DFT results

Li2HgGeO4 (space group C2221), -1.5% uniaxial strain along [010] by GGA-PBEsol -> strain energy 0.680 meV/atom, uniaxial normal stress (compression negative) -1.110 GPa
CaF6MgRb2 (space group Fm-3m), under uniaxial strain of +1% in the [001] direction by PET-OMat-S (machine-learned potential) -> strain energy 0.429 meV/atom, uniaxial normal stress (compression negative) 0.857 GPa
BaMnSb2 (space group I4/mmm), -1.2% (100) biaxial strain by CHGNet 0.3.0 (machine-learned potential) -> strain energy 1.122 meV/atom, avg. in-plane stress (+ = tension) -0.493 GPa
NbReS6W, nanosheet, +1% in-plane uniaxial strain perpendicular to the shortest lattice vector, other dimensions fixed by GGA-PBE -> strain energy 1.154 meV/atom, uniaxial stress (tension positive) 1.267 N/m
ordered Sc0.75Al0.25N (space group Cmmm), +1.6% biaxial strain in (001), no Poisson relaxation by PET-OMAD-S (machine-learned potential) -> strain energy 8.501 meV/atom, avg. in-plane stress (+ = tension) 7.821 GPa
bismuth sesquioxide (space group Fd-3m), +0.5% (111) biaxial strain by PET-OMAD-S+D3(BJ) (machine-learned potential) -> strain energy 0.230 meV/atom, avg. in-plane stress (+ = tension) 0.427 GPa
CoOPdS (space group R3m), under uniaxial strain of +2.4% in the [0001] direction by GGA-PBEsol -> strain energy 8.592 meV/atom, uniaxial normal stress (compression negative) 9.012 GPa
Cd2Mn3O8 (space group C2/m), +1.5% (010) biaxial strain by PET-OMat-S (machine-learned potential) -> strain energy 4.027 meV/atom, avg. in-plane stress (+ = tension) 3.573 GPa
WMo3S5Se3 (space group Cm), -1.5% biaxial strain in the (100) plane by PBE+D3(BJ) -> strain energy 6.877 meV/atom, avg. in-plane stress (+ = tension) -4.136 GPa
hexagonal-diamond germanium (space group P6_3/mmc), +3.6% biaxial strain in (0001), no Poisson relaxation by SevenNet-l3i5 (machine-learned potential) -> strain energy 22.12 meV/atom, avg. in-plane stress (+ = tension) 3.785 GPa
Na6PBi (space group P-6m2), +1.5% biaxial strain in the (0001) plane by r²SCAN -> strain energy 4.745 meV/atom, avg. in-plane stress (+ = tension) 0.830 GPa
ordered Ba0.5Ca0.5TiO3 (space group P4mm), +2% biaxial strain in (001), no Poisson relaxation by MACE-MPA-0 (machine-learned potential) -> strain energy 10.63 meV/atom, avg. in-plane stress (+ = tension) 6.240 GPa
Ba3ZrTi2O9 (space group P4mm), +2% biaxial strain in the (001) plane, other dimensions held by SevenNet-l3i5 (machine-learned potential) -> strain energy 12.01 meV/atom, avg. in-plane stress (+ = tension) 6.551 GPa
ordered Cd0.5Zn0.5S (space group P3m1), -2.4% (0001) biaxial strain by GGA-PBEsol -> strain energy 8.983 meV/atom, avg. in-plane stress (+ = tension) -2.771 GPa
Ge2Sb2SeTe4 (space group Cm), +1.6% biaxial strain in (001), no Poisson relaxation by MACE-MPA-0 (machine-learned potential) -> strain energy 3.448 meV/atom, avg. in-plane stress (+ = tension) 1.047 GPa
CsO6W2 (space group Fd-3m), -2% (001) biaxial strain by PET-OMat-S (machine-learned potential) -> strain energy 9.550 meV/atom, avg. in-plane stress (+ = tension) -4.862 GPa
AlAs2Ga2Sb (space group P3m1), under uniaxial strain of -1% in the [11-20] direction by PET-OMat-S+D3(BJ) (machine-learned potential) -> strain energy 0.741 meV/atom, uniaxial normal stress (compression negative) -0.931 GPa
GeOP2Si (space group P2_1), +1.5% (010) biaxial strain by SevenNet-l3i5+D3(BJ) (machine-learned potential) -> strain energy 3.314 meV/atom, avg. in-plane stress (+ = tension) 2.043 GPa
PdRb2Te2 (space group Immm), +3% (001) biaxial strain by PET-OMat-S (machine-learned potential) -> strain energy 11.13 meV/atom, avg. in-plane stress (+ = tension) 1.561 GPa
SnGe3O8 (space group Immm), +1.2% uniaxial strain along [010] by PET-OMAD-S (machine-learned potential) -> strain energy 1.579 meV/atom, uniaxial normal stress (compression negative) 4.096 GPa
PtS4Zr (space group C2/m), under uniaxial strain of +0.8% in the [001] direction by PET-OMAD-S+D3(BJ) (machine-learned potential) -> strain energy 0.312 meV/atom, uniaxial normal stress (compression negative) 0.736 GPa
Ge4SiSn (space group Imm2), +2% biaxial strain in (001), no Poisson relaxation by SevenNet-l3i5 (machine-learned potential) -> strain energy 8.100 meV/atom, avg. in-plane stress (+ = tension) 2.483 GPa
SrCaTi2O6 (space group I-42m), +1.6% biaxial strain in the (001) plane by rigid-ion Morse (force field) -> strain energy 4.567 meV/atom, avg. in-plane stress (+ = tension) 3.837 GPa
BaCu3O4 (space group Cmmm), +2% (001) biaxial strain by DFT-LDA (remark: doubtful) -> strain energy 12.68 meV/atom